Calculated properties

## PtPdNi3 (space group C2/m), neutral Pd-on-Ni antisite (next to 10 Ni and 2 Pt), 30-atom cell, from the pure elements
DFT-PBEsol results
defect formation energy: 0.17 eV